Simulation summary

tetragonal CaIr2Sn2 (P4/nmm, #129), neutral iridium vacancy (4-fold site), 30-atom cell; r2SCAN+SOC; electronic DOS in a window of about ±0.4 eV centered on the Fermi energy: 0.484 states/eV per atom